Simulation summary

With hybrid DFT (HSE06), we obtain for Sr3CaAu2P2 in Cm an average distance d_avg from Sr to the 6 nearest atoms of 3.186 Å and an average distance d_avg from Ca to the 6 nearest atoms of 3.100 Å. With DFT (r2SCAN), we obtain for LaCaSr2Te4 in P2/m an average distance d_avg from Sr to the 6 nearest atoms of 3.320 Å. Calculations on SnSr5S6 in C2/m with hybrid DFT (HSE06) yield an average distance d_avg from Sr to the 6 nearest atoms of 3.010 Å. Calculations on Cu2La2SrBaS6 in Amm2 with DFT (r2SCAN) yield an average distance d_avg from Sr to the 6 nearest atoms of 3.098 Å.